dysprosium iridium boride (Dy3Ir7B2) in #166, (10-17) surface plane
functional: r²SCAN
surface energy σ: 2.1 J/m^2

CdAsP in #24, (011) surface plane
functional: r²SCAN
surface energy σ: 0.7 J/m^2

Lu6Ge4O17 in #13, (001) surface plane
functional: r²SCAN
surface energy σ: 1.3 J/m^2

titanium vanadium carbide (TiV2C2) in #71, (010) surface plane
functional: r²SCAN
surface energy σ: 2.4 J/m^2

iron gallium germanide (Fe5Ga3Ge2) in #123, (201) surface plane
functional: r²SCAN
surface energy σ: 1.1 J/m^2

stannite ZnCu2GeS4, (112) surface plane
functional: r²SCAN
remark: may be polar
surface energy σ: 0.6 J/m^2

tetragonal BaO2, (001) surface plane
functional: r²SCAN
surface energy σ: 0.3 J/m^2

intermetallic Y4Mg3Tl in #166, (11-23) surface plane
functional: r²SCAN
surface energy σ: 1.1 J/m^2

titanium niobium carbide (Ti3NbC2) in #166, (01-12) surface plane
functional: r²SCAN
surface energy σ: 2.0 J/m^2

calcium magnesium oxide (Ca3MgO4) in #65, (201) surface plane
functional: r²SCAN
surface energy σ: 0.8 J/m^2

L21 InTiCu2, (110) surface plane
functional: r²SCAN
surface energy σ: 1.5 J/m^2

indium titanium nitride (InTi4N3) in #194, (0001) surface plane
functional: r²SCAN
surface energy σ: 1.8 J/m^2

BaPd5Si2 in Immm, (103) surface
functional: r²SCAN
surface energy σ: 1.0 J/m^2

zirconium germanide (ZrGe2) in #63, (131) surface plane
functional: r²SCAN
surface energy σ: 1.3 J/m^2

TlAsO2 in Cc, (010) surface
functional: r²SCAN
surface energy σ: 0.1 J/m^2

sodium tin oxide (Na4SnO3) in #9, (11-1) surface plane
functional: r²SCAN
surface energy σ: 0.5 J/m^2

NaLaNb2O7 in I-4m2, (103) surface
functional: r²SCAN
surface energy σ: 0.9 J/m^2

Ca4Al6O13 in I-43m, (321) surface
functional: r²SCAN
remark: may be polar
surface energy σ: 1.5 J/m^2

intermetallic SrAuGa in #44, (112) surface plane
functional: r²SCAN
surface energy σ: 0.8 J/m^2

CuSeO3 in P-1, (01-1) surface
functional: r²SCAN
surface energy σ: 0.2 J/m^2

Rh8Pd in I4/mmm, (110) surface
functional: r²SCAN
surface energy σ: 2.4 J/m^2

gallium aluminum antimonide (Ga3AlSb4) in #215, (310) surface plane
functional: r2SCAN+rVV10
surface energy σ: 0.8 J/m^2

lanthanum cobalt hydride (LaCo2H6) in #65, (112) surface plane
functional: r²SCAN
surface energy σ: 1.1 J/m^2

Sr5Sb2O2 in #46, (110) surface plane
functional: r²SCAN
surface energy σ: 0.7 J/m^2